Computed values

When electrons as charge carriers in SrZrSi₂O₇ in P2₁/c, #14 is calculated with r²SCAN + spin-orbit coupling (remark: The electrons are so heavy that they may hop rather than move in bands, which the calculation assumes), the Seebeck coefficient at 300 K and a carrier concentration of 1e+18 cm⁻³ is -701 μV/K, the Seebeck coefficient at 300 K and a carrier concentration of 1e+19 cm⁻³ is -503 μV/K, the Seebeck coefficient at 300 K and a carrier concentration of 1e+20 cm⁻³ is -305 μV/K and the Seebeck coefficient at 300 K and a carrier concentration of 1e+21 cm⁻³ is -111 μV/K.
When electrons in Zr2Al4C5 in R-3m is calculated with HSE06 + spin-orbit coupling, the Seebeck coefficient at 300 K and a carrier concentration of 1e+18 cm⁻³ is -10 μV/K, the Seebeck coefficient at 300 K and a carrier concentration of 1e+19 cm⁻³ is -10 μV/K, the Seebeck coefficient at 300 K and a carrier concentration of 1e+20 cm⁻³ is -10 μV/K and the Seebeck coefficient at 300 K and a carrier concentration of 1e+21 cm⁻³ is -9 μV/K.
We ran HSE06 + spin-orbit coupling on holes in Sr5Sb3F in I4/mcm and found that its Seebeck coefficient at 300 K and a carrier concentration of 1e+18 cm⁻³ is 362 μV/K, its Seebeck coefficient at 300 K and a carrier concentration of 1e+19 cm⁻³ is 179 μV/K, its Seebeck coefficient at 300 K and a carrier concentration of 1e+20 cm⁻³ is 64 μV/K and its Seebeck coefficient at 300 K and a carrier concentration of 1e+21 cm⁻³ is 25 μV/K.
We ran r²SCAN + spin-orbit coupling on p-type carriers in CdZnSi₂As₄ in I4̄, #82 and found that its Seebeck coefficient at 300 K and a carrier concentration of 1e+18 cm⁻³ is 432 μV/K, its Seebeck coefficient at 300 K and a carrier concentration of 1e+19 cm⁻³ is 254 μV/K, its Seebeck coefficient at 300 K and a carrier concentration of 1e+20 cm⁻³ is 125 μV/K and its Seebeck coefficient at 300 K and a carrier concentration of 1e+21 cm⁻³ is 50 μV/K.
We ran r²SCAN + spin-orbit coupling on electrons as charge carriers in Au₂AsP₂ in C2/m, #12 (remark: The undoped crystal's own electrons and holes change the coefficient by 10 μV/K or more up to 10¹⁹ per cm³ at 300 K, up to 10²⁰ at 600 K and up to 10²⁰ at 900 K, and the second set's often at heavier doping and lower temperature too. Those values hang on the overlap, and on giving electrons and holes the same relaxation time. r2SCAN can close a real gap. HSE06 gives these bands no gap) and found that its Seebeck coefficient at 300 K and a carrier concentration of 1e+18 cm⁻³ is -4 μV/K, its Seebeck coefficient at 300 K and a carrier concentration of 1e+19 cm⁻³ is -8 μV/K, its Seebeck coefficient at 300 K and a carrier concentration of 1e+20 cm⁻³ is -29 μV/K and its Seebeck coefficient at 300 K and a carrier concentration of 1e+21 cm⁻³ is -27 μV/K.
When p-type carriers in BaAgAuSiTe₄ in C2, #5 is calculated with HSE06 + spin-orbit coupling, the Seebeck coefficient at 300 K and a carrier concentration of 1e+18 cm⁻³ is 406 μV/K, the Seebeck coefficient at 300 K and a carrier concentration of 1e+19 cm⁻³ is 210 μV/K and the Seebeck coefficient at 300 K and a carrier concentration of 1e+20 cm⁻³ is 60 μV/K.
We ran r²SCAN + spin-orbit coupling on electrons as charge carriers in GaAlSbAs in R3m, #160 (remark: The undoped crystal's own electrons and holes change the coefficient by 10 μV/K or more up to 10¹⁹ per cm³ at 300 K, up to 10¹⁹ at 600 K and up to 10¹⁹ at 900 K, and the second set's often at heavier doping and lower temperature too. Those values hang on the gap, and on giving electrons and holes the same relaxation time. r2SCAN usually makes a gap too narrow. HSE06 gives these bands a gap of 0.04 eV; Its coefficient falls faster with doping than any band allows, so the sums have failed) and found that its Seebeck coefficient at 300 K and a carrier concentration of 1e+18 cm⁻³ is -49 μV/K, its Seebeck coefficient at 300 K and a carrier concentration of 1e+19 cm⁻³ is -104 μV/K and its Seebeck coefficient at 300 K and a carrier concentration of 1e+20 cm⁻³ is -27 μV/K.
We ran HSE06 + spin-orbit coupling on electrons as charge carriers in Cs₃HSe₂O₈ phase III and found that its Seebeck coefficient at 300 K and a carrier concentration of 1e+18 cm⁻³ is -405 μV/K, its Seebeck coefficient at 300 K and a carrier concentration of 1e+19 cm⁻³ is -215 μV/K and its Seebeck coefficient at 300 K and a carrier concentration of 1e+20 cm⁻³ is -70 μV/K.